Calculated properties

At the r2SCAN ΔSCF on r2SCAN+rVV10 geometries level, an In atom (bonded to 3 C, and to O of the surface) of intact adsorbed InMe3 on amorphous HfO2 with 6.7 F per nm² (coverage 0.84 per nm²) (remark: its lab check passed, but had no case like this; one small patch, and a learned potential made the glass; the surface is metastable, as it has a lower form; its calibration, in a metal, may not carry over) shows an In 3d5/2 core-level binding energy (CLBE, from the surface's pre-adsorption vacuum level, aligned to one measured peak) of 449.98 eV.
According to GGA-PBEsol, a 2-atom Rh cluster on θ-TaN(0001) with a full layer of NH in the sites of the next N (non-reacted adsorption configuration) (remark: the same calculation in r2SCAN+rVV10 missed its lab check; a much lower form counts as reacted only by a slightly stretched bond; rests on an intact structure that is metastable against reacting with the surface; an idealized termination; the flat form isn't level) has an energy of the non-flat (heaped or upright) geometry referenced to the flat-lying geometry of 0.46 eV.
According to DD-r2SCAN, interstitial hydrogen in h-BN (total magnetic moment 1 μB for q = 0 and 0 μB for q = -1) (remark: one charge is never the lowest (negative U); such values missed their lab check) has a photon energy of vertical emission on electron capture at charge 0, if radiative of 2.34 eV, an E_opt (vertical), electron photoionization to the conduction band from charge -1 of 4.58 eV, an Eem for hole capture at q = -1 (vertical, if radiative) of 2.15 eV and an E_abs for hole photoemission to the valence band from q = 0 (vertical) of 4.40 eV.
At the r2SCAN with HSE06 band edges level, Ge on P's site in Ga3AlP4 in P-43m (an ordered alloy) (remark: this method missed its lab check) shows an ε(0/+) − Ev of 0.21 eV, a donor ionization energy (0/+) of 2.08 eV, an acceptor ionization energy (−/0) of 0.54 eV and an Ec − ε(−/0) of 1.75 eV.
At the HSE06-D3(BJ)//r2SCAN+rVV10 with a ωB97M-V cluster correction level, the etch step (*Ge)(*Si)(*SiH)GeH + H(g) → (*Si)(*SiH)GeH2 + *Ge• (H• breaking the Ge-Ge back bond) on (100) surface of Si0.5Ge0.5 in the 2×1 reconstruction with one H at each end of every dimer (at a site with one Ge that starts bonded to H at 1.54, Si at 2.40, Si at 2.46 and Ge at 2.44 Å, whose 2.44 Å bond breaks, 1.22 nm² cell) (remark: not checked against measurements; one random arrangement of the alloy) shows a product energy relative to the separated reactants of -0.97 eV.
According to HSE06 on r2SCAN geometries, a Zn atom (neighbours O at 1.95, 1.97 and 1.98 Å; H at 1.66 Å; nearest metal Zn at 2.92 Å; 1.66 Å from the defect) at an O vacancy with one H 2.6 Å away (charge +1; as H on metal; the missing O was bonded to 1 In and 3 Zn; the metals nearest to the vacant site are Zn at 2.4 Å, Zn at 2.6 Å, Zn at 2.7 Å, In at 2.9 Å and Zn at 3.1 Å) in amorphous oxide of In and Zn in the atomic ratio 1:5 (remark: such values missed their lab check; a learned potential made the glass; includes a lasting rearrangement of the glass) has a zinc-67 quadrupolar coupling C_Q of 13.5 MHz and an asymmetry ηQ of the quadrupole coupling tensor of 0.83.
At the rev-vdW-DF2 with HSE06 band edges level, substitutional iodine on the selenium site in orthorhombic GeSe (μi = μi(pure element) for every species) (remark: not checked against measurements) shows a formation energy (EF = Eg/2) of 0.69 eV and a most stable charge state with the Fermi level at midgap of 1 e.
At the level of a collision-limit estimate on CCSD(T)//PBE0-D3(BJ), the gas-phase reaction AlMe2(SiH3) → AlMe2 + SiH3 (remark: not checked against measurements) shows an upper-bound log10 k(p→∞) at 200 °C, with k in s⁻¹ of -15.0, an upper-bound log10 k(p→∞) at 300 °C, with k in s⁻¹ of -9.4 and an upper-bound log10 k(p→∞) at 400 °C, with k in s⁻¹ of -5.4.
At the rev-vdW-DF2 level, BF3/Pd(111), clean surface (0.95 intact molecules per nm²) (remark: the same calculation in r2SCAN+rVV10 missed its lab check) shows an adsorption energy (negative if bound) of -0.21 eV.
According to r2SCAN+rVV10//rev-vdW-DF2, the reaction HfCl4* + SiCl3* → HfCl3* + SiCl4* on Si-terminated HfSi(210) (axes b < c < a) (remark: this method puts whole depositions too far uphill) has a reaction energy at infinite separation of the adsorbed species of 2.19 eV.
According to r2SCAN+rVV10, the band of the torsion of CH3 bonded to C (mixed with the skeletal bend at N bonded to two C and Si; rock of CH3 bonded to C; one mode per cell) at the reacting site after the step O-SiMe3* + SiH2(NEt2)2 → O-SiH2(NEt2)* + SiMe3(NEt2) (earlier: SiMe3(NMe2) binds at O-H and loses NMe2 as HNMe2) on Q³ α-cristobalite SiO2(101) surface (4.9 SiOH nm⁻²) (simulation cell of 1.6 nm²) (remark: such values missed their lab check in r2SCAN+rVV10; the product may have lower forms; less sure, as it couples to atoms that were held) has a band position (harmonic approximation) of 334 cm^-1 and a harmonic band position after H → D exchange of 282 cm^-1.
At the r2SCAN+rVV10 level, the etch step (*N)2(*NH)Si(CH3) + HF(g) + H2O(g) → (*N)2(*NH)SiF + CH4(g) + H2O(g) (HF replacing CH3, with H2O as the proton's relay) on β-Si3N4(0001) with a mixed termination of 6.0 NH2 nm⁻² and 6.0 NH nm⁻² (in-plane cell area of 1.50 nm²) (remark: not checked against measurements; a proton is already shared or passed in the adsorbed state) shows an E_coads (both molecules before reaction, negative when bound) of -1.45 eV.
At the harmonic transition-state theory on rev-vdW-DF2 level, the reaction CoCp(CO)2* → Co(CO)2* + (Cp)* on Co(0001) (remark: this method missed its lab check on barriers; the path may rise further; only an estimate, as no saddle converged) shows a log10(kf/s⁻¹) at 200 °C of 1.1, a log10(kf/s⁻¹) at 300 °C of 3.2, a log10(kf/s⁻¹) at 400 °C of 4.6, a log10 of the site-normalized backward rate constant in s⁻¹ at unit coverages, 300 °C of 0.9 and a common logarithm of the reaction probability per molecule striking the surface from the gas at 300 °C of 0.0.
According to HSE06 on r2SCAN geometries, an O atom (bonded to 3 Ga; 2.52 Å from the defect) at an O vacancy with one H 3.0 Å away (charge -1; as H on metal; the missing O was bonded to 3 Ga; the metals nearest to the vacant site are Ga at 1.0 Å, Ga at 1.8 Å, Ga at 2.5 Å, Ga at 3.0 Å and Ga at 3.2 Å) in amorphous Ga2O3 (remark: such values missed their lab check; a learned potential made the glass; metals trap two of the electrons; includes a lasting rearrangement of the glass) has a ¹⁷O quadrupolar coupling constant C_Q of 3.38 MHz.
According to r2SCAN+rVV10 on rescaled r2SCAN geometries, sulfur trapped by the titanium vacancy in TiSi in Pnma, orthorhombic (nearest neighbours of S: 1 Si, 4 Ti, off-lattice Si, with vacancy formation, S from the S2 molecule, extracted Ti to elemental Ti) (remark: not checked against measurements) has an energy of solution ΔE_sol (ZPE not included) of 2.64 eV and a ΔE_sol (with r2SCAN ZPE correction) of 2.67 eV.
At the B2GP-PLYP-D3(BJ)//ωB97X-D3(BJ) level, the gas-phase ion-pair formation e⁻ + CoCp(thf) → Co(thf)⁺ + Cp⁻ + e⁻ (thf: tetrahydrofuran) (remark: not checked against measurements) shows a thermodynamic threshold (T = 0 K) of 7.32 eV.